Calculated properties

Formula & Space group & Theory & Imaginary part of the interband dielectric function at 3 eV & Imaginary part of the interband dielectric function at 5 eV \\
\hline
Y5Ir4Pd & P4/mmm, tetragonal & DFT-r2SCAN & 7.9 & 12 \\